compound; space group; method; volumetric mass density [g/cc]; ΔE vs. competing phases [meV atom⁻¹]; cohesive energy (E_coh) [eV/atom]; DOS at EF [per eV per atom]
Ca₂Pt₂Sn; C2/c, #15; r2SCAN+rVV10; 8.78; -34; 5.03; 0.50
SrPtSi₂; Cmcm, #63; r2SCAN+rVV10; 7.10; 8; 5.26; 0.39